Within transition-state theory on HSE06-D3(BJ)//r²SCAN+rVV10 with a CCSD(T) cluster correction, the reaction O-Cu(dmap)* + H2O → O-Cu(OH)* + Hdmap (co-reactant's ligand exchange; following O-H* + Cu(dmap)2 → O-Cu(dmap)* + Hdmap; the grafted Cu is bonded to one O and one OH of the surface; dmap = 1-dimethylamino-2-propoxo) on α-cristobalite SiO2(101) with 4.9 single silanols per nm² (1.63 nm² cell) (remark: r2SCAN+rVV10 missed its lab check on barriers; the products lie above the transition state; the reference surface relaxed to a lower form) is found to have a log₁₀ of the first-order rate constant for reaction from the adsorbed state, in s⁻¹, at 300 °C of 4.4 and a log₁₀ of the first-order rate constant for reaction from the adsorbed state, in s⁻¹, at 400 °C of 5.7.